Simulation summary

Q: What does TPSS give for Hf2TiSi3C6 (P31m) (remark: doubtful: it includes the strain energy of another functional's geometry)?
A: The mixing enthalpy with respect to P3m1 HfSiC2 and P3m1 TiSiC2 is -4.877 meV atom⁻¹.